lonsdaleite silicon (+2% biaxial strain in the (11-20) plane) was studied in DFT-HSE06, where its lowest optical phonon at the zone centre (negative if imaginary) equals 115.5 cm⁻¹. Within PET-MAD-S 1.6 (machine-learned potential), PbCdSSe in R3m is found to have a lowest optical phonon at the zone centre (negative if imaginary) of 57.28 cm⁻¹, a mean lattice thermal conductivity at 300 K of 1.017 W/(m K), a lattice thermal conductivity across the c axis at 300 K of 1.000 W/(m K), a lattice thermal conductivity along the c axis at 300 K of 1.050 W/(m K) and a mean lattice thermal conductivity at 300 K with a single isotope of each element of 1.018 W/(m K). Within DFT-PBEsol, NiAs-type cobalt monosulfide is found to have a lowest optical phonon at the zone centre (negative if imaginary) of 87.64 cm⁻¹. orthorhombic RuNb₂TiN₂ in Imm2 was studied in SevenNet-0 (machine-learned potential), where its lowest optical phonon at the zone centre (negative if imaginary) equals 108.5 cm⁻¹. tetragonal SnAg₂Cu in I4/mmm was studied in DFT-PBEsol, where its lowest optical phonon at the zone centre (negative if imaginary) equals 82.51 cm⁻¹. Within DFT-HSE06, tetragonal SnCuAu₂Sr in I-4m2 is found to have a lowest optical phonon at the zone centre (negative if imaginary) of 49.36 cm⁻¹. Within DFT-r2SCAN, AlRhF6 in R-3 (+3% uniaxial strain along [1-100], other dimensions held) is found to have a lowest optical phonon at the zone centre (negative if imaginary) of 155.2 cm⁻¹, a mean electronic relative permittivity of 2.657 and a long-wavelength refractive index (mean over directions) of 1.630. Within DFT-HSE06, CoPd3 in P4/mmm is found to have a lowest optical phonon at the zone centre (negative if imaginary) of 93.55 cm⁻¹. Within PBEsol+D3(BJ), hexagonal phosphorus trichloride in P6₃ is found to have a lowest optical phonon at the zone centre (negative if imaginary) of 57.43 cm⁻¹. NiMoF6 in R-3 was studied in DFT-HSE06, where its lowest optical phonon at the zone centre (negative if imaginary) equals 98.27 cm⁻¹. tetragonal CuYOSe in P4/nmm (at 5 GPa) was studied in DFT-PBEsol, where its lowest optical phonon at the zone centre (negative if imaginary) equals 77.61 cm⁻¹. Within DFT-PBEsol, NbNiSi2 in P4/nmm is found to have a lowest optical phonon at the zone centre (negative if imaginary) of 151.7 cm⁻¹. Within DFT-PBEsol, cubic GaCuC₄N₄ in P-43m (+1.5% uniaxial strain along [111]) is found to have a lowest optical phonon at the zone centre (negative if imaginary) of 70.45 cm⁻¹, a mean electronic relative permittivity of 2.902, a long-wavelength refractive index (mean over directions) of 1.703 and a birefringence (extraordinary less ordinary index) of 0.015. tetragonal digallium tritelluride in I4₁md (-1.5% biaxial strain in the (001) plane) was studied in DFT-r2SCAN, where its lowest optical phonon at the zone centre (negative if imaginary) equals 34.92 cm⁻¹, its mean electronic relative permittivity equals 7.157 and its long-wavelength refractive index (mean over directions) equals 2.675. trigonal Zn₂AgAu₂Ca in P-3m1 was studied in BEEF-vdW, where its lowest optical phonon at the zone centre (negative if imaginary) equals 56.27 cm⁻¹. C54 TiSi2 in Fddd (-2.4% uniaxial strain along [100]) was studied in DFT-r2SCAN, where its lowest optical phonon at the zone centre (negative if imaginary) equals 196.3 cm⁻¹. trigonal cadmium metaphosphate in P-31m was studied in PET-MAD-S 1.6 (machine-learned potential), where its lowest optical phonon at the zone centre (negative if imaginary) equals 150.1 cm⁻¹. Within DFT-r2SCAN, tetragonal MgAgNaSiTe₄ in I-4 is found to have a lowest optical phonon at the zone centre (negative if imaginary) of 26.92 cm⁻¹. Ba3Ca3Bi2SbH3 in R32 (at 8 GPa) was studied in MACE-MPA-0 (machine-learned potential), where its lowest optical phonon at the zone centre (negative if imaginary) equals 38.55 cm⁻¹. Within DFT-r2SCAN, L12 titanium trialuminide in Pm-3m is found to have a lowest optical phonon at the zone centre (negative if imaginary) of 271.2 cm⁻¹. Within MACE-MPA-0 (machine-learned potential), tetragonal NiPt₃Mn₄ in P4/mmm (on the lattice of Mn4Co3Ni) is found to have a lowest optical phonon at the zone centre (negative if imaginary) of 93.61 cm⁻¹. Within DFT-PBEsol, monoclinic Pd₄Si₃Ge in Pm is found to have a lowest optical phonon at the zone centre (negative if imaginary) of 94.93 cm⁻¹. orthorhombic RuZr₂Si₂ in Immm (+0.5% uniaxial strain along [001]) was studied in PET-OMat-S (machine-learned potential), where its lowest optical phonon at the zone centre (negative if imaginary) equals 147.2 cm⁻¹. Within DFT-HSE06, orthorhombic tungsten phosphide (-2% biaxial strain in the (010) plane) is found to have a lowest optical phonon at the zone centre (negative if imaginary) of 136.6 cm⁻¹.